Simulation summary

r²SCAN run on (131)-oriented orthorhombic La₂SnSb surface [Cmcm, #63] finished: specific surface energy = 0.8 J/m^2
r²SCAN run on Ca2Si5N8 [Cc] finished: net magnetic moment μ = 0.0 μB per atom